{"formula": "non-crystalline InGaZnO4 formed by cooling at 270 kelvin per picosecond", "case": "O atom (bonded to 3 In and 1 Ga; 2.78 Å from the defect) at an O vacancy holding two H (charge 0; as two H on metals; the missing O was bonded to 2 In and 1 Ga; nearest metals Ga at 1.8 Å, In at 2.3 Å, Zn at 2.8 Å, In at 2.9 Å and Zn at 3.5 Å)", "xc": "LAK on r2SCAN geometries", "remark": "such values missed their lab check; a learned potential made the glass; includes a lasting rearrangement of the glass", "quadrupole coupling C_Q of ¹⁷O [MHz]": 2.63}